Simulation summary

formula; space group; method; result
manganese uranate (MnUO4); Imma; r2SCAN+U; "conduction-band effective mass along b 5.5 mₑ; c-axis electron effective mass 11 mₑ; electron effective mass along a 40 mₑ"
Na4CoO4; P-1; r2SCAN+U; electron m* at 30° relative to the a axis 25 mₑ
Cs2RbRh3F12; R-3m; r2SCAN meta-GGA; mn* parallel to the (001) plane 3.1 mₑ
Ba2Al3O6F; P-1; r2SCAN meta-GGA; "effective mass of electrons at an angle of 13° to [01−1] 0.45 mₑ; effective mass of electrons at an angle of 14° to [011] 0.47 mₑ; electron m* at 15° relative to the a axis 0.50 mₑ"
LiTlCl4; C2/m; r2SCAN+rVV10; "conduction-band effective mass along b 0.48 mₑ; me* (12° from [001]) 0.49 mₑ; effective mass of electrons at an angle of 12° to the normal of the (100) plane 0.80 mₑ"
Ba2(HF)3(AsF6)(BF4)2F; P63/mmc; r2SCAN meta-GGA; "mn* parallel to the (001) plane 10 mₑ; c-axis electron effective mass 34 mₑ"
PbMnNpO5; P-1; r2SCAN+U; "effective mass of electrons at an angle of 3° to [111] 1.4 mₑ; effective mass of electrons at an angle of 15° to [1−10] 14 mₑ; effective mass of electrons at an angle of 13° to [11−1] 28 mₑ"
Ce3PuN6; P-1; r2SCAN meta-GGA; "conduction-band effective mass at 5° to the b direction 12 mₑ; electron m* at 15° relative to the a axis 16 mₑ; effective electron mass at 14° to the ab-plane normal 44 mₑ"
Na4Sc3CrTe8; R-3m; r2SCAN+rVV10; "mn* parallel to the (001) plane 0.74 mₑ; c-axis electron effective mass 1.5 mₑ"
anosovite-type tantalum(V) nitride; -; r2SCAN meta-GGA; "electron effective mass along a 0.21 mₑ; c-axis electron effective mass 0.86 mₑ; conduction-band effective mass along b 3.6 mₑ"
SrCa3S4; Cmmm; r2SCAN meta-GGA; "conduction-band effective mass along b 0.43 mₑ; electron effective mass along a 0.46 mₑ; c-axis electron effective mass 0.46 mₑ"
Cs2ZnNiF6; R-3m; r2SCAN+U; mn* parallel to the (001) plane 11 mₑ